Computed values

rev-vdW-DF2 run on C6H6_ad + O_ad → cyclo[CCHCHCHCHCH]_ad + OH_ad on Ru(10-11) finished: C-H bond length in the transition state (breaking bond) = 1.44 Å, H-O bond length in the transition state (forming bond) = 1.19 Å, magnitude of the imaginary frequency at the transition state in the rigid-slab approximation = 1273 cm⁻¹, total net Bader charge of the adsorbed species in the TS geometry = -1.33 e, ZPE difference between transition state and initial state = -0.15 eV
r2SCAN+rVV10 on r2SCAN geometries run on an extra Ru atom in amorphous Nb2O5, mean over cells' lowest sites (remark: not checked against measurements; a learned potential made the glass; an electronic state is unsure) finished: (+3/+2) triple donor level above the valence band = 1.76 eV
r2SCAN+rVV10 run on methylated amorphous SiO2 (a model of SiOCH), with 2.8 Si-CH3 and 1.4 OH per nm², N,N-dimethylaniline adsorbed, 1.45 nm² cell (remark: one patch of a glass that a learned potential made; the slab may have a lower form) finished: change in the cell's dipole moment on adsorption (positive if its positive end points outward) = 0.24 e Å, vibrational zero-point term in the adsorption energy = 0.05 eV, ΔS_ads (harmonic, 250 °C, 1 bar) = -195 J/(mol K)
PBE0-D3(BJ) run on gas-phase reaction MoCl5(NHMe) → MoCl5 + NHMe (remark: not checked against measurements) finished: bond dissociation energy at 298 K (as an enthalpy) = 138.4 kJ mol⁻¹, entropy of reaction at 298 K and 1 bar = 173 J/(mol K)
r2SCAN+rVV10 run on unsupported (001) nanosheet comprising 6 cationic layers of m-Hf0.5Zr0.5O2 (P21/c), ordering: alternating Hf/Zr planes, biaxial strain: -3%, adsorbates: none (remark: the same calculation in HSE06 missed its lab check; the k-mesh can miss a band edge) finished: IE from the bulk valence band edge (higher-E_vac face) = 8.06 eV, ionization energy (IE) from the bulk VBM to the lower of the two faces' vacuum levels = 7.95 eV
transition-state theory on optB88-vdW//r2SCAN+rVV10 run on bare W(110), reaction MeSO3H → O3SMe* + H* (by O-H scission; MeSO3H = methanesulfonic acid), 1.13 nm² cell, gas at 10 Pa (remark: r2SCAN+rVV10 missed its lab check on sticking probabilities; a lower, reacted state exists; an upper limit; no saddle was found) finished: log10 of the reaction probability at 250 °C = 0.0
DFT (r2SCAN) run on Ca/Ti co-substituted wurtzite AlN with cation-site fractions of 8.33% Ca and 8.33% Ti, (0001) growth plane, +2% biaxial strain, disorder represented by a single quasi-random Al40Ca4Ti4N48 supercell (remark: not checked against measurements) finished: open-circuit LA velocity along c, v_L^D = 9.51 km s⁻¹
hybrid DFT (HSE06) run on beta-Si3N4, germanium dopant on a silicon site, total magnetic moment 0 μB for q = 0 and 1 μB for q = -1 (remark: one charge is never the lowest (negative U)) finished: acceptor ionization energy (0/-1) = 5.64 eV, (0/-1) acceptor level below the conduction band = 0.12 eV
DFT (r2SCAN) run on ZnInGaO4 (No. 160), iron dopant on an indium site, ordered approximant, q = +2 defect with 3 unpaired e⁻ finished: Fe off-site displacement Δr = 0.05 Å
LAK on r2SCAN geometries run on indium zinc oxide (amorphous, 1 In per 1 Zn), Zn atom (bonded to 4 O at 1.92 to 2.09 Å), defect-free, melt-quenched sample 4 (remark: such values missed their lab check; a learned potential made the glass) finished: ⁶⁷Zn NQCC (C_Q) = -23.5 MHz
transition-state theory on PBE0-D3(BJ) run on gas-phase reaction SiH3(NHiPr) → SiH4 + HN=CMe2 (remark: not checked against measurements) finished: log10 k∞ (s⁻¹) at 200 °C = -19.4, log10 k∞ (s⁻¹) at 300 °C = -13.8, log10 k∞ (s⁻¹) at 400 °C = -9.8
HSE06 ΔSCF on r2SCAN geometries run on Si, carbon at an interstitial site, charge 0, atom: C with 3 Si at 1.73 to 1.81 Å, part of the defect (remark: such values missed their lab check; one k-point can split like atoms by about 0.3 eV; r2SCAN's shift here is over 100% off that measured for like bonds) finished: C 1s binding energy minus that of carbon substituting for silicon in charge state 0 = -2.55 eV
optB88-vdW//rev-vdW-DF2 run on the reaction Mo((CH3)3CN)2(C2H5)Cl* + H* → Mo((CH3)3CN)2Cl* + C2H6* on Mo(110) (remark: this method puts whole depositions too far uphill; a bond is so stretched that an adsorbate may be little more than its pieces) finished: surface reaction energy ΔE, each adsorbate in its own cell = 0.29 eV
r2SCAN-D4//ωB97X-D3(BJ) run on gaseous SiHMeCl, name: chlorohydrido(methyl)silicon (remark: this method's mean absolute error is over its lab check's limit) finished: EA (adiabatic) = 1.44 eV
r2SCAN-D4//ωB97X-D3(BJ) run on the gas-phase dissociative ionization e⁻ + MoCp2(OMe) → MoCp2 + OCH3⁺ (rearranged) + 2 e⁻ (remark: not checked against measurements) finished: thermodynamic threshold energy at 0 K = 10.11 eV
HSE06 ΔSCF run on amorphous-Al2O3/β-Ga2O3(-201) stack, O atom (bonded to 3 Al at 1.76 to 2.08 Å; 4.8 Å from the defect's centre; 3.5 Å into the amorphous Al2O3 from the interface) at an O vacancy (charge 0; 5.4 Å into the amorphous Al2O3 from the interface) in a stack (remark: atoms' shifts narrowly missed their lab check; one small model of the interface; the glass has partly ordered; includes this model's interface dipole) finished: core-level O 1s binding-energy shift (relative to the mean line inside the β-Ga2O3 without the defect) = -0.19 eV
harmonic transition-state theory on r2SCAN+rVV10//rev-vdW-DF2 run on decomposition of adsorbed Ti(CH3CH(CH3)O)(NH2) to adsorbed Ti(NH2) and CH3CH(CH3)O species on the N/Ti-terminated (100) surface of TiN (remark: the same calculation in rev-vdW-DF2 missed its lab check on barriers; the saddle has no imaginary mode on a rigid slab) finished: log10 k_fwd (s⁻¹) at 200 °C = -10.9, log10 k_fwd (s⁻¹) at 300 °C = -6.9, log10 k_fwd (s⁻¹) at 400 °C = -4.0, log10 of the backward rate constant in site⁻¹ s⁻¹ at 300 °C and unit coverages = 7.6
ωB97X-D3(BJ) run on gaseous MoCl5(NHtBu)⁻, doublet, in loosely held pieces, anion of: (tert-butylamido)pentachloromolybdenum finished: shortest Mo–Cl distance = 2.353 Å, molybdenum–nitrogen distance = 1.662 Å
rev-vdW-DF2//r2SCAN+rVV10 run on bilayer-stepped 4H-SiC(0001), otherwise H-saturated, reaction AlCl3(g) → AlCl2* + Cl* (dissociative adsorption) at two neighbouring atoms of a step's edge (bare C and bare C), surface cell area 2.62 nm² (remark: r2SCAN+rVV10 missed its lab check on barriers; a higher saddle may lie on the way; a spin crossing wasn't calculated; the saddle covers only a later part of the step) finished: activation energy from the start of the reaction path = 0.19 eV, apparent activation energy (TS relative to the separated reactants) = -1.77 eV, reverse barrier = 0.09 eV
binary-encounter-Bethe (BEB) theory on Hartree-Fock orbitals with an ωB97M-V threshold run on gaseous SeF, name: selenium monofluoride (remark: not checked against measurements) finished: electron collisional ionisation rate coefficient in a Maxwellian plasma with kT_e = 2 eV = 1.5e-16 m³/s, electron collisional ionisation rate coefficient in a Maxwellian plasma with kT_e = 3 eV = 1.1e-15 m³/s, electron collisional ionisation rate coefficient in a Maxwellian plasma with kT_e = 5 eV = 6.7e-15 m³/s, electron collisional ionisation rate coefficient in a Maxwellian plasma with kT_e = 10 eV = 3.3e-14 m³/s
ωB97M-V//r2SCAN+rVV10 run on amorphous MoO3 with 4.1 OH per nm² (a model of molybdenum's native oxide), inhibitor layer of (dimethylamino)trimethylsilane (bound by SiMe3(NMe2) + H* → SiC3H9* + C2H7N), 1.46 nm² cell (remark: r2SCAN+rVV10 missed its lab check on layers' densities and losses; one patch of a glass that a learned potential made) finished: mean reaction energy of the molecules added between 0 and 0.7 per nm² = -1.03 eV, mean reaction energy of the molecules added between 0.7 and 1.4 per nm² = -0.98 eV, mean reaction energy of the molecules added between 1.4 and 2 per nm² = -0.89 eV, mean reaction energy of the molecules added between 2 and 2.7 per nm² = -0.49 eV, mean reaction energy of the molecules added between 2.7 and 3.4 per nm² = -0.59 eV
r2SCAN+rVV10 run on vitreous HfO2, one N2 molecule, at the TS, bottleneck of one cell, d(center–nearest atom) = 1.68 Å in the unperturbed host, guest–host d_min = 1.74 Å for N···O (remark: a learned potential made the glass; for the intact gas, which may also react with the glass; the gas reacts beyond the saddle; the gas is partly an ion, which semilocal DFT favours; a lower path may be missing) finished: Bader charge q_mol of the molecule = -0.56 e, bond distance within the molecule = 1.195 Å, displacement of the most displaced atom of the amorphous host = 0.69 Å, strain energy of the glass network = 1.84 eV
DFT (r2SCAN) run on NbP (No. 109), freestanding [100]-oriented nanowire, 0.99 nm in diameter,, 16 atoms/cell, cell formula Nb8P8 (remark: magnetic here, unlike the bulk, perhaps spuriously) finished: maximum atomic magnetic moment = 0.71 μB, lowest site magnetic moment (largest moment taken as positive) = -0.44 μB, summed site magnetic moments Σm_i per 16-atom cell = 0.12 μB
transition-state theory on ωB97M-V//r2SCAN+rVV10 run on amorphous Al2O3 with 7.2 OH per 100 Å² of surface, H2 adsorbed on a full inhibitor layer of 1,2,4-triazole (bound by triazole + OH* → C2H2N3* + H2O; 2.7 per nm²), 1.11 nm² surface unit cell, gas-phase pressure of 10 Pa (remark: r2SCAN+rVV10 missed its lab check on layers' densities and losses; one patch of a glass that a learned potential made; the slab has a lower form) finished: log₁₀ of the equilibrium fractional surface coverage of the undissociated molecule at 250 °C, reactions excluded = -8.9
r2SCAN+rVV10 run on AlN(10-10), with one OH on each top Al and one H on each top N, after replacing 1.1 OH per nm² by F, surface unit cell of 0.93 nm² (remark: from a provisional projection; the starting surface has a lower form) finished: mean ICOHP in the starting surface of the aluminum–nitrogen back bonds that remain intact, surface Al subsequently bonded to 1 added F = -5.43 eV, mean ICOHP per intact Al–N back bond in the modified surface, surface Al carrying 1 added F = -5.52 eV
harmonic transition-state theory on r2SCAN+rVV10//rev-vdW-DF2 run on IrHF5* dissociation to IrF5* + H* at the (111) surface of iridium (remark: the same calculation in rev-vdW-DF2 missed its lab check on barriers) finished: log10 k_fwd (s⁻¹) at 200 °C = 13.0, log10 k_fwd (s⁻¹) at 300 °C = 13.1, log10 k_fwd (s⁻¹) at 400 °C = 13.1, log10 of the backward rate constant in site⁻¹ s⁻¹ at 300 °C and unit coverages = 5.8
RPBE on r2SCAN+rVV10 geometries run on one Pt atom on free-standing monolayer 1H-MoS2 with Re in place of one Mo (remark: not checked against measurements; the top is a crossing of two electronic states) finished: ΔE‡ for passage through the sheet, relative to the landing site = 4.16 eV
PBE0-D3(BJ)//ωB97X-D3(BJ) run on GaO + Cl⁺ + 2e⁻ channel in the electron ionization of gas-phase GaOCl (remark: not checked against measurements) finished: thermodynamic threshold energy at 0 K = 16.60 eV
binary-encounter-Bethe (BEB) theory on Hartree-Fock orbitals with an ωB97M-V threshold run on gaseous MoMeCl2, name: dichloro(methyl)molybdenum (remark: not checked against measurements; Hartree-Fock's electronic state may differ from DFT's) finished: peak value of the total electron ionisation cross-section Q_ion = 13.5 Å², peak position of the electron-impact ionization cross section = 72 eV
LC-ωPBE-D3(BJ)/SMD//B3LYP-D4 run on OH⁻-mediated Si–Ge bond scission in the SiGe model cluster SiH(GeH3)2-GeH3 in water, extra explicit waters: 3, etchant: 1 M, mechanism: associative (remark: this method missed its lab check) finished: complexation free energy at 25 °C (reactant complex minus separated reactants) = 33.8 kJ mol⁻¹, Gibbs free energy of the first transition state (Si-O bond formation) relative to the separated reactants at 25 °C = 63.4 kJ mol⁻¹, Gibbs free energy of the first intermediate (adduct) relative to the separated reactants at 25 °C = 45.0 kJ mol⁻¹, Gibbs free energy of the second intermediate (bond cleaved, new group on the central atom) relative to the separated reactants at 25 °C = 46.7 kJ mol⁻¹, Gibbs free energy of TS3 (H transfer) relative to the separated reactants at 25 °C = 46.3 kJ mol⁻¹, relative Gibbs energy of the post-reaction complex (25 °C, separated reactants as zero) = -32.2 kJ mol⁻¹
RPBE//rev-vdW-DF2 run on decomposition of surface-bound SiBr2CH3 to surface-bound CH3 and SiBr2 on silicon-terminated Mo3Si(110) finished: transition-state energy relative to the adsorbed reactant = 1.20 eV
ωB97M-V//PBE0-D3(BJ) run on gas-phase reaction cod → cyclo[CCH2CH2CHCHCH2CH2CH] + H, cod: 1,5-cyclooctadiene (remark: not checked against measurements) finished: Δ_rH(298 K) = 436.2 kJ mol⁻¹